DFT results

r²SCAN predicts that EuZr3C2N2 (R-3m) has a bulk modulus B_0 of 203 GPa. r2SCAN+rVV10 gives Li₃Zn₄GaAl₂Si₁₀S₁₀ (Cm, no. 8) a bulk modulus B_0 of 68 GPa. r2SCAN+rVV10 gives Rb₂CuVTe₂Se₂ (C2/c, no. 15) a bulk modulus B_0 of 20 GPa. r²SCAN gives Sr₃Lu₂Si₃O₁₂ (Ia3̄d, no. 230) a bulk modulus B_0 of 130 GPa. LDA predicts that vanadium palladium carbide (V₄Pd₂C₃) (P3̄m1, no. 164) has a bulk modulus B_0 of 268 GPa. r²SCAN predicts that LiBiSe2 (Fd-3m) has a bulk modulus B_0 of 40 GPa. r²SCAN gives ThMgSbN (P4/nmm) a bulk modulus B_0 of 71 GPa. r2SCAN+rVV10 predicts that CsPaSb2 (P-3m1) has a bulk modulus B_0 of 32 GPa. r²SCAN predicts that LiReO4 (Cmcm) has a bulk modulus B_0 of 29 GPa. r²SCAN predicts that ZnTa2O4 (P63/mmc) has a bulk modulus B_0 of 173 GPa. r²SCAN predicts that beryllium cobalt rhodium oxide (BeCoRhO₄) (P4₁22, no. 91) has a bulk modulus B_0 of 230 GPa. r²SCAN predicts that scandium hafnium titanium nitride (ScHfTi₂N₄) (P6₃/mmc, no. 194) has a bulk modulus B_0 of 268 GPa.